Computed values

Compound  System  Theory  Remark  Log10 of the rate constant of crossing the barrier in s⁻¹ (400 °C)  Log10 of the rate constant of crossing the barrier in s⁻¹ (600 °C)  Log10 of the rate constant of crossing the barrier in s⁻¹ (800 °C)  Log10 of the rate constant of crossing the barrier in s⁻¹ (1000 °C)
otherwise clean Si(001)-2×1 with rebonded SB steps  reaction SiH2Cl* → SiHCl* + H* (decomposition of an adsorbed fragment; the group's H moves to a surface Si atom that is two bonds from its site, and its Si atom bonds to a surface Si atom that is bonded to its site) at two neighbouring rebonded atoms at a step's foot (Si-SiH2Cl and Si-Cl), 4.73 nm² cell  transition-state theory on RPBE//r²SCAN+rVV10  r2SCAN+rVV10 missed its lab check on barriers; a bare dimer is flat rather than buckled in some state; its electronic state is in doubt; the steps were kept buckled, though a level form with spins is lower in some methods  8.8  9.8  10.4  10.8